Q: What does r²SCAN give for a W atom (bonded to 2 Al at 2.56 to 2.61 Å and 10 W at 2.64 to 3.25 Å; in the electrode's outer plane) in a stack of amorphous Al2O3 film between (110)-oriented tungsten electrodes (remark: one small model of the interface; the stack has a lower, rebuilt form)?
A: The W Bader charge (ground state) is -0.91 e.

Q: What does r2SCAN on r2SCAN+rVV10 geometries give for a surface W atom (bonded to 10 W, and to O of the adsorbate; 0.1 Å above the adsorbate-free surface's top heavy atom) beside intact adsorbed MeSO3H on bare W(110) (coverage 0.88 per nm²) (remark: at best metastable, as a reacted form is lower)?
A: The W Bader charge (ground state) is 0.28 e and the final-state partial charge on W from Bader analysis, including the charge of the core hole is -0.28 e.

Q: What does r2SCAN on r2SCAN+rVV10 geometries give for a W atom (in F4W; bonded to 4 F, and to 3 O of the surface) of the adsorbed product of the step O-H* + O-WF5* → (O)2WF4* + HF (earlier: WF6 binds at O-H and loses F as HF) on hydroxylated (0001) surface of α-Al2O3 with a bridging OH density of 15.3 nm⁻² (surface coverage 0.73 nm⁻²) (remark: the product may have lower forms; less sure, as electrons probably drifted into a level that the hole pulls down)?
A: The final-state partial charge on W from Bader analysis, including the charge of the core hole is 3.07 e and the adsorbate's uptake of Bader electrons in response to core ionisation (overstates the charge transfer) is 0.73.

Q: What does r²SCAN give for tungsten incorporated on the silicon sublattice in NiSi2 in Fm-3m?
A: The W Bader charge is 0.61 e, the μ(W) is 0 μ_B, the defect relaxation volume is 4.1 Å3, the minimum W-Ni distance is 2.47 angstrom and the minimum W-Si distance is 2.64 angstrom.

Q: What does r2SCAN on r2SCAN+rVV10 geometries give for a W atom (in F5W; bonded to 5 F, and to N and O of the surface) of reacted WF6 (split into F5H2NW (with NH2 from the slab, on Hf and O) and F (on Hf)) on aminated monoclinic HfO2(001) with 3.8 × 10¹⁴ cm⁻² bridging NH2 and 3.8 × 10¹⁴ cm⁻² bridging OH (surface coverage 0.95 nm⁻²) (remark: the surface is metastable, as it has a lower form; other products may be lower)?
A: The W Bader charge (ground state) is 3.22 e.